Calculated properties

compound, space group, system, theory, remark, ¹³C hyperfine tensor eigenvalue with the smallest absolute value [MHz], intermediate-magnitude principal value of the ¹³C hyperfine tensor [MHz], ¹³C hyperfine tensor eigenvalue with the largest absolute value [MHz], core contribution to A_iso(¹³C) [MHz]
4H-silicon carbide, P63mc, "point defect W_Si, 4H polytype, charge 0, spin 1, on the quasi-cubic site of Si, about C3v symmetry, nucleus: C with 3 Si at 1.86 to 1.87 Å and 1 W at 2.02 Å, 2.02 Å from the atom with the most spin, mean of 3 alike", HSE, -, -10.9, -13.0, -13.0, 0.85
C (carbon), Fd-3m, "point defect N_i, charge 0, spin 1/2, about C2v symmetry, nucleus: C with 1 N at 1.38 Å and 3 C at 1.49 to 1.60 Å, 2.17 Å from the atom with the most spin, mean of 2 alike", HSE, -, 53.2, 54.6, 69.4, -3.48
alpha-quartz SiO2, P3221, "C on Si's site next to Sn on Si's site, charge +1, spin 1/2, about C1 symmetry, nucleus: C with 3 O at 1.26 to 1.29 Å, part of the defect, 2.53 Å from the atom with the most spin", HSE, -, -0.82, -1.02, 2.08, 0.00
alpha-alumina, R-3c, "C_Al–H_i pair, charge +1, spin 1/2, about C1 symmetry, nucleus: C with 3 O at 1.38 to 1.40 Å, part of the defect and with the most spin", HSE, this charge is never the stable one, 343, 343, 578, -84.5